crystal  space group  method  density of states within about 0.4 eV of the Fermi energy [states/eV per atom]  isotropic shear modulus μ (Hill approximation) [GPa]  Young's modulus (Voigt–Reuss–Hill average) [GPa]  elastic stiffness constant C11 [GPa]  elastic stiffness constant C12 [GPa]  elastic stiffness constant C13 [GPa]
YRuIrSi2  I-4m2, no. 119  HSE06  0.262  113.4  280.7  339.9  127.7  97.41